Simulation summary

compound & space group & theory & remark & energy of formation [eV per atom] & measured \\
\hline
ordered NiGa0.5Al0.5 & Fm-3m, cubic & GGA-PBEsol & - & -0.6 & - \\
Hg4As & R-3m, rhombohedral & r²SCAN & doubtful: it includes the strain energy of another functional's geometry & 0.3 & - \\
CoCuAl2 & P4/mmm, tetragonal & PET-OMat-S (machine-learned potential) & - & -0.4 & - \\
NaCuClBr & R3m, rhombohedral & GGA-PBE & - & -0.9 & - \\
Zr2Ir & I4/mcm, tetragonal & LDA & doubtful: it includes the strain energy of another functional's geometry & -0.6 & - \\
Ba2SnTiO6 & P4mm, tetragonal & GGA-PBE & - & -2.6 & - \\
HgZnSTe & P3m1, trigonal & revPBE & - & -0.4 & - \\
BaGaBO3Cl2 & P63/m, hexagonal & GGA-PBE & doubtful: it includes the strain energy of another functional's geometry & -2.1 & - \\
CdSn5O6 & P4mm, tetragonal & vdW-DF-C09 & - & -1.4 & - \\
InGa3Al2Sb6 & Cm & revTPSS & doubtful: it includes the strain energy of another functional's geometry & -0.1 & - \\
chromium niobate & Pmn21, orthorhombic & r²SCAN & doubtful: it includes the strain energy of another functional's geometry & -2.5 & - \\
Ce2S2Te & P-3m1, trigonal & SevenNet-0 (machine-learned potential) & - & -1.8 & - \\
ordered CdSe0.5Te0.5 & R-3m, rhombohedral & GGA-PBEsol & - & -0.4 & - \\
ScInO3 & R3c, rhombohedral & r²SCAN & - & -2.8 & - \\
Ga2Al3As3Sb2 & R3m, rhombohedral & LDA & doubtful: it includes the strain energy of another functional's geometry & -0.3 & - \\
NbMo & Cmmm, orthorhombic & PBE+D2 & - & -0.1 & - \\
Mn2NCl & Pm, monoclinic & r²SCAN+rVV10 & doubtful: it includes the strain energy of another functional's geometry & -0.7 & - \\
NaAu3S2 & Fd-3m, cubic & MACE-MPA-0 (machine-learned potential) & - & -0.2 & - \\
In2Ga3P2As3 & Cm, monoclinic & GGA-PBE & doubtful: it includes the strain energy of another functional's geometry & -0.3 & - \\
GePb3C3Sn & Pm, monoclinic & GGA-PBE & doubtful: it includes the strain energy of another functional's geometry & 1.1 & - \\
ordered Sn0.5Ge0.25Si0.25 & Cm, monoclinic & PET-MAD-S 1.6 (machine-learned potential) & - & 0.3 & - \\
rhombohedral bismuth ferrite & - & vdW-DF-C09 & - & -1.5 & - \\
AlPd6Au & P4/mmm & rVV10 & doubtful: it includes the strain energy of another functional's geometry & -0.3 & - \\
wurtzite beryllium oxide & P63mc, hexagonal & r²SCAN & doubtful: it includes the strain energy of another functional's geometry & -2.9 & formation enthalpy = -599 kJ/mol (298 K) \\